Calculated properties

RuIrCuAl (P4mm), Ag substituting for Cu, 1 in 8 by vdW-DF2 -> density of states within about 0.4 eV of the Fermi level 0.744 states/eV per atom
HNTi (P4/nmm, No. 129) by r2SCAN -> density of states within about 0.4 eV of the Fermi level 0.210 states/eV per atom
Ca3Mg2Ag intermetallic (P4/mmm, No. 123) by HSE06 -> density of states within about 0.4 eV of the Fermi level 0.625 states/eV per atom
Au5AgGa2 intermetallic (I4/mcm, No. 140) by MS-PBEl -> density of states within about 0.4 eV of the Fermi level 0.251 states/eV per atom